Within PET-OMat, harmonic (on a structure that the potential relaxed and DFT didn't), V2Pt3 (I4/mmm) (element: Pt) is found to have a minimum optical mode frequency at Γ from a machine-learning force field (MLFF, imaginary modes negative) of 67 cm^-1, a ML-potential frequency of the top Gamma-point phonon excluding the LO shift of 284 cm^-1, a lowest vibrational wavenumber among modes that double the unit cell (machine-learned force field, negative when imaginary) of 36 cm^-1, a wavenumber of the largest imaginary mode from a machine-learned force field (written as negative, 0 if absent) of 0 cm^-1, a phonon ω_max (MLIP) of 291 cm^-1 and a MLIP-predicted mean phonon wavenumber of 160 cm^-1. MnRhSbO6 (P4_2nm) was studied in r²SCAN+U, where its heat of formation equals -1.54 eV atom⁻¹. CuGaSi2P4 (I-4) was studied in r²SCAN+rVV10, where its ρ equals 3.56 g/cm^3 and its cohesive energy equals 4.23 eV atom⁻¹. Within PBE, TbMg5 (P6/mmm) (without spin polarization) is found to have a modulus of rigidity of 19 GPa and an elastic modulus (E) of 50 GPa. Ra2AgO4 (I4/mmm) was studied in r²SCAN, where its ρ equals 8.63 g/cm^3, its signed distance to the hull of all other phases (positive above) equals 42 meV per atom, its cohesive energy equals 4.11 eV atom⁻¹ and its DOS(EF) equals 0.12 per eV per atom. NaLi2BeAlS4 (P21) (no spin) was studied in r²SCANh, where its calculated lowest direct bandgap equals 5.29 eV and its ρ equals 1.93 g/cm^3. YZnSn2 (P4/nmm) was studied in r²SCAN, where its B0 equals 67 GPa. Li4MoO5 (I4) was studied in HSE06, where its calculated lowest direct bandgap equals 4.42 eV. KNi3P2 (P-3m1) was studied in r²SCAN, where its heat of formation equals -0.51 eV atom⁻¹. PdTa2Se5 (C2/m) was studied in r²SCAN, where its atomic volume equals 21.8 Å3/atom. CaZn3S4 (P-43m) was studied in r²SCANh, where its calculated lowest direct bandgap equals 3.25 eV, its ρ equals 3.42 g/cm^3 and its signed distance to the hull of all other phases (positive above) equals 160 meV per atom. Within r²SCAN, K2Sr(O2)2 (P-6m2) is found to have an atomic volume of 18.6 Å3/atom. SrCu2SiTe4 (I-42m) was studied in HSEsol, where its atomic volume equals 28.2 Å3/atom. MnFeRuSb (F-43m) was studied in r²SCAN, where its ρ equals 9.60 g/cm^3, its signed distance to the hull of all other phases (positive above) equals 150 meV per atom, its cohesive energy equals 4.21 eV atom⁻¹ and its DOS(EF) equals 0.44 per eV per atom. ThScAs (I4/mmm) was studied in r²SCAN, where its magnetic moment per atom equals 0.00 μB per atom. Ba2HfReO6 (P4/mmm) was studied in r²SCAN, where its heat of formation equals -2.94 eV atom⁻¹.